First-principles data

r2SCAN predicts that cubic SiC (3C, F-43m) doped with 7.6×10²⁰ cm⁻³ N (1.56% of the C sites) (host at its undoped r2SCAN lattice constants, with an ordered array of neutral impurities) (remark: not checked against measurements) has a SOC correction to EF − EC in a rigid-band model of the pristine host at equal electron density of 0.000 eV. CCSD(T)//ωB97X-D3(BJ) gives Ca⁺ formation with allyl radical loss by electron impact in the gas phase (e + Ca(C3H5) → Ca⁺ + C3H5 + 2e) (remark: not checked against measurements) a reaction threshold energy from thermochemistry at 0 K of 7.65 eV. scalar-relativistic r²SCAN predicts that an isolated neutral B–Tc atom pair (zero of energy at infinitely separated atoms, lowest electronic state obtained) (remark: not checked against measurements) has an interaction energy ΔE_int at 0.4 Å of 869.0 eV, an interaction energy ΔE_int at 0.45 Å of 626.3 eV, an interaction energy ΔE_int at 0.5 Å of 462.7 eV and an interaction energy ΔE_int at 0.6 Å of 266.2 eV. rev-vdW-DF2 predicts that SiH3 on O-precovered Mo(110) (8.0 O/nm²) (supercell area of 1.12 nm²) (remark: the layer rearranges into a higher form than its reference, and a lower one may exist; an adsorbed state may be short-lived) has a Bader charge on the adsorbate (net) of -0.40 e, an adsorption-induced work function change of 0.03 eV and a highest-frequency harmonic mode of the adsorbate of 2152 cm⁻¹. scalar-relativistic r²SCAN gives an isolated pair of neutral Cu and Mo atoms (lowest electronic state found) an energy of the next electron configuration found above the lowest at 0.35 Å separation of 0.96 eV, an energy of the next electron configuration found above the lowest at 0.4 Å separation of 0.60 eV, an energy of the next electron configuration found above the lowest at 0.45 Å separation of 0.13 eV, an energy of the next electron configuration found above the lowest at 0.5 Å separation of 0.11 eV, an energy of the next electron configuration found above the lowest at 0.6 Å separation of 0.73 eV and an energy of the next electron configuration found above the lowest at 0.7 Å separation of 0.66 eV. binary-encounter-Bethe (BEB) theory on Hartree-Fock orbitals with an ωB97M-V threshold gives gaseous SnMe3(SiCl3) (name: trimethyl(trichlorosilyl)tin) (remark: not checked against measurements) an electron-impact ionisation rate coefficient for Maxwellian electrons at kT = 2 eV of 4.9e-16 m³/s, an electron-impact ionisation rate coefficient for Maxwellian electrons at kT = 3 eV of 4.3e-15 m³/s, an electron-impact ionisation rate coefficient for Maxwellian electrons at kT = 5 eV of 3e-14 m³/s and an electron-impact ionisation rate coefficient for Maxwellian electrons at kT = 10 eV of 1.7e-13 m³/s. a collision-limit estimate on ωB97M-V//PBE0-D3(BJ) gives the gas-phase reaction MoO2Et2 → MoO2Et + Et (remark: not checked against measurements) a log10 of an upper bound on the high-pressure rate constant in s⁻¹ at 200 °C of -8.8, a log10 of an upper bound on the high-pressure rate constant in s⁻¹ at 300 °C of -3.9 and a log10 of an upper bound on the high-pressure rate constant in s⁻¹ at 400 °C of -0.4. HSE06 ΔSCF on r²SCAN+rVV10 geometries gives a surface Al atom (bonded to 3 O, and to Cl of the adsorbate; 0.2 Å below the adsorbate-free surface's top heavy atom) beside reacted SiCl4 (split into Cl2Si (on O) and 2 × Cl (on Al)) on bare a-Al2O3 (adsorbate coverage of 0.90 per nm²) (remark: its lab check passed, but had no case like this; one small patch, and a learned potential made the glass; other products may be lower) a ΔBE(Al 2p3/2) vs. the substrate peak of 0.63 eV. PBE0-D3(BJ)/SMD//B3LYP-D4 gives the aqueous cleavage of the Si-C bond of Si(OH)3-CH2SiH3 (a cluster model of SiC or SiCO) by two HF (3 further explicit waters, etchant at 1 mol/L, its parts already together, a second alternative to the lowest path found, direct path with no adduct) (remark: this method missed its lab check) a Δ‡G at 25 °C (greatest increase from the reactants or any preceding local minimum) of 155.3 kJ mol⁻¹. LAK with a full core hole on r²SCAN geometries gives an O atom (of a hydroxyl; neighbours Zn at 2.11 Å (which has 4 O), In at 2.28 Å (5 O), In at 2.48 Å (5 O); H at 0.982 Å; 0.98 Å from the defect) at interstitial H (charge +1; as a hydroxyl; nearest metals In at 2.5 Å, Zn at 2.7 Å, In at 2.8 Å, Ga at 2.9 Å and In at 3.1 Å) in amorphous phase of In-Ga-Zn-O with 2:1:2 cation stoichiometry (remark: such values missed their lab check; a learned potential made the glass) a shift in the O K-edge absorption threshold with respect to the same atom without the defect of 1.75 eV and a change in oxygen K-edge X-ray absorption centroid energy from that of the same atom without the defect of 0.91 eV. PBEsol predicts that HfO2:Al (Pca2₁, 18.8% cation-site substitution, 4.69% of O sites vacant for charge balance) (no applied stress, random alloy modelled by one Hf26Al6O61 SQS, single-domain, axis convention: 1 the longest axis, 3 parallel to P on the fluorite-referenced branch) (remark: not checked against measurements; the polar phase is strongly distorted) has a piezoelectric constant e33 of -2.16 C/m², a piezoelectric constant e31 of -1.62 C/m², a piezoelectric constant e32 of -0.93 C/m², a piezoelectric constant e15 of -0.13 C/m² and a piezoelectric constant e24 of 0.64 C/m². ωB97M-V//ωB97X-D3(BJ) predicts that the gas-phase dissociative electron attachment e⁻ + ReO3(NH2) → ReO3⁻ + NH2 (remark: not checked against measurements) has a reaction threshold energy from thermochemistry at 0 K of 0.32 eV.